First-principles data

monoclinic Ag$_8$In$_7$WTe$_8$Se$_8$ in C2
functional: r²SCAN+rVV10
rigidity modulus: 12 GPa
Young's modulus: 33 GPa

cubic V$_3$Ga$_2$N in P4$_1$32
functional: r²SCAN+rVV10
rigidity modulus: 126 GPa
Young's modulus: 317 GPa

monoclinic AuB$_{26}$N$_{27}$ in Cm
functional: r²SCAN+rVV10
rigidity modulus: 87 GPa
Young's modulus: 213 GPa

rhombohedral Li$_2$ZrTeO$_6$ in R3
functional: DFT-r2SCAN
rigidity modulus: 97 GPa
Young's modulus: 235 GPa

orthorhombic Ca$_5$Ga$_6$O$_{14}$ in Cmc2$_1$
functional: DFT-r2SCAN
rigidity modulus: 41 GPa
Young's modulus: 109 GPa

cubic Laves phase TiCr$_2$
functional: DFT-r2SCAN
rigidity modulus: 79 GPa
Young's modulus: 211 GPa

Fe3O4 in Cmcm
functional: r²SCAN+U
rigidity modulus: 80 GPa
Young's modulus: 211 GPa
measured: Fe3O4 (magnetite, Fd-3m): Young's modulus = 230.8 GPa (isotropic mean value for mineral); Fe3O4 (magnetite, inverse spinel, Fd-3m): shear modulus = 60.3 GPa (single crystal, VRH average from single-crystal constants, GHz ultrasonic interferometry)

Gd2Si2O7 in P21/c
functional: DFT-r2SCAN
rigidity modulus: 54 GPa
Young's modulus: 139 GPa

hexagonal Zr$_5$Pb$_3$ in P6$_3$/mcm
functional: DFT-r2SCAN
rigidity modulus: 46 GPa
Young's modulus: 120 GPa

hexagonal ScAlB$_4$ in P6/mmm
functional: r²SCAN+rVV10
rigidity modulus: 141 GPa
Young's modulus: 344 GPa

W(N3)6 in P-3
functional: r²SCAN+rVV10
rigidity modulus: 6 GPa
Young's modulus: 16 GPa

orthorhombic Mg$_5$Au$_2$ in Ibam
functional: DFT-r2SCAN
rigidity modulus: 24 GPa
Young's modulus: 65 GPa

rhombohedral Co$_4$Ni$_3$ in R$\bar{3}$m
functional: DFT-r2SCAN
rigidity modulus: 104 GPa
Young's modulus: 271 GPa

monoclinic silver dimolybdate
functional: DFT-r2SCAN
rigidity modulus: 18 GPa
Young's modulus: 50 GPa

Ba2IrO6 in Fm-3m
functional: DFT-r2SCAN
rigidity modulus: 24 GPa
Young's modulus: 63 GPa

cubic Mg$_3$HgS$_4$ in P$\bar{4}$3m
functional: r²SCAN+rVV10
rigidity modulus: 19 GPa
Young's modulus: 50 GPa

triclinic Ba$_7$Zn$_8$W(CO$_3$)$_8$F$_{16}$ in P1
functional: DFT-r2SCAN
rigidity modulus: 31 GPa
Young's modulus: 80 GPa

orthorhombic WMnB$_2$ in Amm2
functional: DFT-r2SCAN
rigidity modulus: 200 GPa
Young's modulus: 483 GPa

delafossite LaCuO2 in R-3m
functional: DFT-r2SCAN
rigidity modulus: 27 GPa
Young's modulus: 75 GPa

Mn3Ni12As in Im-3m
functional: DFT-r2SCAN
rigidity modulus: 88 GPa
Young's modulus: 229 GPa

trigonal Rh$_3$CuAl$_2$ in P$\bar{3}$m1
functional: DFT-r2SCAN
rigidity modulus: 103 GPa
Young's modulus: 266 GPa

BaCaAlF7 in P2/c
functional: r²SCAN+rVV10
rigidity modulus: 32 GPa
Young's modulus: 83 GPa

monoclinic Y$_3$ZrO$_6$ in P2$_1$/m
functional: DFT-r2SCAN
rigidity modulus: 57 GPa
Young's modulus: 151 GPa

tetragonal TiTaCu$_2$ in P4/nmm
functional: DFT-r2SCAN
rigidity modulus: 52 GPa
Young's modulus: 140 GPa